{"compound": "rubidium cerium actinium telluride (Rb3CeAc2Te6)", "space_group": "C2/m, no. 12", "method": "r2SCAN+rVV10", "magnetic moment at the Ce site [Bohr magnetons]": 1.05}
{"compound": "La-Y-Ag compound La2Y2Ag", "space_group": "I4/mmm, no. 139", "method": "r2SCAN meta-GGA", "ħω_p (intraband, unscreened) [eV]": 3.56, "smallest eigenvalue of the unscreened plasma frequency tensor [eV]": 2.33, "lowest plasmon energy [eV]": 10.89, "Q_LSP (−ε′/ε″) at 633 nm": 0.19, "αs (opaque sample) [%]": 39, "visible light transmission (VLT) through a 10 nm film [%]": 22}
{"compound": "Ba4Ag", "space_group": "Pm-3m", "method": "r2SCAN meta-GGA", "interband imaginary permittivity ε″ at 0.5 eV": 52, "interband imaginary permittivity ε″ at 0.75 eV": 25, "interband imaginary permittivity ε″ at 1 eV": 27, "interband imaginary permittivity ε″ at 1.25 eV": 21, "interband imaginary permittivity ε″ at 1.5 eV": 16, "interband imaginary permittivity ε″ at 2 eV": 5.1}
{"compound": "rubidium sodium calcium bromide (Rb2NaCaBr5)", "space_group": "Cmc21, no. 36", "method": "r2SCAN with spin–orbit coupling", "valence-band spin splitting [meV]": 15, "linear spin-splitting coefficient for holes [eV Å]": 0.21, "SOC-induced conduction-band spin splitting [meV]": 0.00}